DFT results

At the r2SCAN+rVV10 level, the (0001) face of gallia (Ga₂O₃) in P-3, trigonal shows an ionization potential (IP) of 8.72 eV.